DFT results

compound  space group  system  measured  method  remark  result
cubic PdIn  Pm-3m  +2% biaxial strain in the (111) plane  -  r2SCAN+rVV10  -  volume 17.7 Å³/atom
orthorhombic SnSi<sub>7</sub>C<sub>2</sub>Ge<sub>6</sub>  Imm2  -  -  r²SCAN  -  formation energy 0.35 eV/atom
BaFeSO  P21/m  -  -  PET-OMat-S (machine-learned potential)  -  elastic Debye temperature 300.1 K
In  R-3m  -  -  PET-OMat-S (machine-learned potential)  without LO-TO splitting  highest zone-center phonon frequency 167 cm-1
trigonal CrCdGaF<sub>6</sub>  P312  -  -  TASK  -  hole mass (harmonic mean over directions) 2.792 m_e; largest spin moment on one atom 3.024 μB
trigonal Ca<sub>2</sub>SnSe<sub>3</sub>  P-3m1  -  -  OFR2  -  computed band gap 1.43 eV
GaAs  -  +0.75% shear strain between [110] and [001]  -  PBEsol  -  energy relative to the unstrained cell 0.225 meV/atom; shear stress 0.411 GPa
hexagonal Ta<sub>3</sub>V<sub>2</sub>N<sub>5</sub>  P-6m2  -  -  SevenNet-0 (machine-learned potential)  -  shear modulus (Hill average) 74.92 GPa; Young's modulus (Hill average) 206.4 GPa; elastic constant C11 437.1 GPa; elastic constant C12 207.9 GPa; elastic constant C13 147.9 GPa; elastic constant C33 663.1 GPa
monoclinic Ba<sub>2</sub>LaNbO<sub>6</sub>  C2/m  -  -  DD-RSH-CAM+SOC  -  computed smallest direct gap 5.856 eV
BeO  Pm-3n  at 10 GPa  BeO (bromellite, P63mc) at ambient pressure: highest zone-centre phonon 1097 cm⁻¹ (Raman)  Tersoff (force field)  without LO-TO splitting  highest zone-center phonon frequency 1261 cm-1
orthorhombic Ti<sub>3</sub>WPd<sub>2</sub>  Cmmm  -  -  SG4  -  volume 15.3 Å³/atom
tetragonal La<sub>2</sub>Pd<sub>2</sub>PSbO<sub>2</sub>  P4mm  -  -  HSE06  -  volume 19.2 Å³/atom
rhombohedral BaNiF<sub>6</sub>  R-3m  -  -  HSE06  -  volume 13.8 Å³/atom
tetragonal Hg<sub>5</sub>Se<sub>2</sub>Te<sub>3</sub>  I-4m2  -  -  r²SCAN  -  volume 33.1 Å³/atom
tetragonal BeZnTe<sub>2</sub>  I-42d  -  -  r²SCAN  -  formation energy -0.51 eV/atom
orthorhombic Cr<sub>3</sub>Fe<sub>3</sub>Ir<sub>2</sub>N<sub>2</sub>  Fmmm  -  -  rev-vdW-DF2  doubtful: it includes the strain energy of another functional's geometry  formation energy -0.18 eV/atom
Rb2CaCl2I2  I4/mmm  at 1.5 GPa  -  r²SCAN  without LO-TO splitting  highest zone-center phonon frequency 319 cm-1
Ga6As5Sb  Pmm2  -  -  PET-OMat-S+D3(BJ) (machine-learned potential)  without LO-TO splitting  highest zone-center phonon frequency 267 cm-1
trigonal TiW<sub>5</sub>  P-3m1  -  -  LAK  -  density of states within about 0.2 eV of the Fermi level 0.642 states/eV per atom
SnGe4  Imma  +1.2% biaxial strain in the (100) plane  -  PBEsol  -  density of states within about 0.2 eV of the Fermi level 0.078 states/eV per atom; energy relative to the unstrained cell 2.701 meV/atom; mean in-plane stress, positive in tension 1.406 GPa
Zr2SnS5Se  P3m1  -  -  SevenNet-0+D3(BJ) (machine-learned potential)  -  volume 22.0 Å³/atom
TiPt2S2Se4  P3m1  at 1 GPa  -  BEEF-vdW  -  volume 21.9 Å³/atom
hexagonal MoTe<sub>2</sub>  -  -1.5% uniaxial strain along [0001], other dimensions held  unstrained MoTe2 (P63/mmc): band gap 1.0 eV (single crystal, resistivity versus temperature)  r2SCAN+rVV10  -  computed band gap 0.79 eV
monoclinic InAl<sub>2</sub>GaN<sub>2</sub>Sb<sub>2</sub>  Pm  -  -  r2SCAN+D3(BJ)+SOC  -  density of states within about 0.2 eV of the Fermi level 0.140 states/eV per atom